{"compound": "CNH(ads) → CN(ads) + H(ads) on Al-terminated D023-ZrAl₃(110)", "method": "r²SCAN+rVV10//rev-vdW-DF2", "remark": "the same calculation in rev-vdW-DF2 missed its lab check", "activation barrier from the adsorbed reactant [eV]": 1.06}
{"compound": "HCHO* → CH₂* + O* on Ru(0001) precovered with 0.6 cymene nm⁻²", "system": "1.59 nm² cell, cymene: p-cymene", "method": "RPBE//rev-vdW-DF2", "activation barrier from the adsorbed reactant [eV]": 0.92, "reverse activation barrier from the separately adsorbed products [eV]": 1.96}
{"compound": "N₂H₄* dissociation to NH₂NH* and H* on the PhEt-covered Mo(321) surface (1.2 PhEt/nm²)", "system": "1.67 nm² cell, PhEt: ethylbenzene", "method": "rev-vdW-DF2", "remark": "this method missed its lab check on clean surfaces' barriers", "activation barrier from the adsorbed reactant [eV]": 0.52, "reverse activation barrier from the separately adsorbed products [eV]": 1.76}
{"compound": "CH₃C(CH₂)NH₂* → CH₂C(CH₂)NH₂* + H* on the Al-terminated NiAl(100) surface", "method": "r²SCAN+rVV10//rev-vdW-DF2", "remark": "the same calculation in rev-vdW-DF2 missed its lab check; a much lower path may exist", "activation barrier from the adsorbed reactant [eV]": 1.42, "energy of the transition state relative to the gas-phase reactant [eV]": -1.36}
{"compound": "the reaction SiHN(CH3)2* → SiN(CH3)2* + H* on Ni/Si-terminated NiSi(010) (axes b < a < c)", "method": "optB88-vdW//rev-vdW-DF2", "remark": "the same calculation in rev-vdW-DF2 missed its lab check", "activation barrier from the adsorbed reactant [eV]": 0.79}
{"compound": "CHCHCHCHCCHCH(ads) → CHCHCHCHC(ads) + C₂H₂(ads) on η2-phase CuAl(001), Al/Cu-terminated, Miller indices referred to axes b < c < a", "method": "r²SCAN+rVV10//rev-vdW-DF2", "remark": "the same calculation in rev-vdW-DF2 missed its lab check; the surface itself rearranges; only an estimate, as no saddle converged", "activation barrier from the adsorbed reactant [eV]": 1.77}
{"compound": "the reaction SiH3CH3* → CH3* + SiH3* on Si-terminated tetragonal WSi2(112) precovered with 12.9 O per nm²", "system": "1.24 nm² cell", "method": "RPBE//rev-vdW-DF2", "remark": "the surface itself rearranges; the layer rearranges into a higher form than its reference, and a lower one may exist; may include a further rebuilding of the surface", "activation barrier from the adsorbed reactant [eV]": 3.81, "reverse activation barrier from the separately adsorbed products [eV]": 3.36, "energy of the transition state relative to the gas-phase reactant [eV]": 3.85}
{"compound": "the reaction Ta(CH3)2(NH2)Cl2* → Ta(CH3)(NH2)Cl2* + CH3* on N-terminated ε-TaN(10-11)", "method": "optB88-vdW//rev-vdW-DF2", "remark": "the same calculation in rev-vdW-DF2 missed its lab check; a bond is so stretched that an adsorbate may be little more than its pieces", "activation barrier from the adsorbed reactant [eV]": 0.19}
{"compound": "the reaction CH2NH2* → CH2* + NH2* on Al/Ru-terminated RuAl(110)", "method": "RPBE//rev-vdW-DF2", "remark": "further bonds break past the saddle", "activation barrier from the adsorbed reactant [eV]": 1.04}
{"compound": "reaction Ir(hfac)(CO)2* → Ir(CF3C(O)CC(CF3)O)(CO)2* + H* on Ir(211) precovered with 1.1 hfac per nm²", "system": "1.82 nm² cell, hfac: hexafluoroacetylacetonate", "method": "RPBE//rev-vdW-DF2", "activation barrier from the adsorbed reactant [eV]": 1.46, "energy of the transition state relative to the gas-phase reactant [eV]": 0.55, "energy of the transition state less that on the clean surface, both relative to the gas [eV]": 0.51}
{"compound": "dissociation of adsorbed NH₃ into adsorbed NH₂ and H on Al(CH₃)-precovered Al/Co-terminated CoAl(110) (6.6 Al(CH₃)/nm²)", "system": "slab area 0.91 × 10⁻¹⁴ cm² per cell", "method": "optB88-vdW//rev-vdW-DF2", "remark": "the same calculation in rev-vdW-DF2 missed its lab check on clean surfaces' barriers; the layer rearranges into a higher form than its reference, and a lower one may exist", "activation barrier from the adsorbed reactant [eV]": 1.25, "reverse activation barrier from the separately adsorbed products [eV]": 1.16, "energy of the transition state relative to the gas-phase reactant [eV]": 0.85, "energy of the transition state less that on the clean surface, both relative to the gas [eV]": 0.82}
{"compound": "CH₃OH(ads) → CH₂OH(ads) + H(ads) on MeCp-covered Rh(211) (1.7 MeCp/nm²)", "system": "slab area 1.78 × 10⁻¹⁴ cm² per cell", "method": "r²SCAN+rVV10//rev-vdW-DF2", "remark": "the same calculation in rev-vdW-DF2 missed its lab check on clean surfaces' barriers; the layer has a lower arrangement that the search missed; the slab's lower magnetic state isn't used", "activation barrier from the adsorbed reactant [eV]": 0.51, "reverse activation barrier from the separately adsorbed products [eV]": 0.96}